With r2SCAN, we obtain for an H atom (neighbours In at 1.78 Å (which has 4 O), Zn at 1.88 Å (4 O); nearest O at 2.44 and 2.65 Å) at an O vacancy holding one H (charge 0; as H on metal; the missing O was bonded to 2 In and 2 Zn; nearest metals In at 2.0 Å, Zn at 2.2 Å, Zn at 2.2 Å, In at 2.2 Å and Ga at 2.7 Å) in underdense amorphous InGaZnO4 of density 5.24 g/cm³ (remark: a learned potential made the glass; it may ionize in a larger cell; this form is never the stable one in HSE06) a spin-up minus spin-down s-electron count in the atomic PAW sphere of 0.006 electrons.